Simulation summary

Q: What does Boltzmann transport with scattering in proportion to the density of states (r2SCAN's bands fitted to HSE06's, with spin-orbit coupling) give for Li2MgH4 (P4_122, #91)?
A: The thermopower at 600 K for electron doping of 10²¹ cm⁻³ in the DOS scattering model is -51 μV K⁻¹ and the thermopower at 600 K for hole doping of 10²¹ cm⁻³ in the DOS scattering model is 24 μV K⁻¹.